DFT results

Within r²SCAN+rVV10, the (001) surface of antipolar orthorhombic (Pbca) ZrO2 (long axis a, with water at a chemical potential of -1.0 eV from a free molecule's energy at 0 K, lowest termination found) (remark: this method missed its lab check) is found to have a surface energy of 1.14 J/m².

Within r²SCAN+rVV10, the (010) surface of polar orthorhombic (Pmn21) HfO2 (with water at a chemical potential of -1.5 eV from a free molecule's energy at 0 K, lowest termination found) (remark: not checked against measurements) is found to have a surface energy of 1.28 J/m² and a water coverage of 0 H2O per nm².